Simulation summary

Crystal; Space group; System; Functional; Result
half-Heusler TaRhSn; -; -; PBEsol; volume per atom 19 Å³/atom
aluminum orthovanadate; F-43m; -1% biaxial strain parallel to (001); LDA; volume per atom 21 Å³/atom
GaAl5Sb6; C222; -; r²SCAN; volume per atom 29 Å³/atom
Ba2Sb; Fm-3m; -; PBEsol; bulk modulus B 27 GPa
LaSc3O6; R-3; -; r²SCAN; E_form -3.7 eV atom⁻¹
GaAl2BN4; I-4; -; PBEsol; electron effective mass m* 0.47 m_e
TiNbAl2; Pmn21; -; r2SCAN-L; volume per atom 16 Å³/atom
Co4Pt2Ni2Al3Si; Fmm2; -; PET-OMat-S (machine-learned potential); volume per atom 14 Å³/atom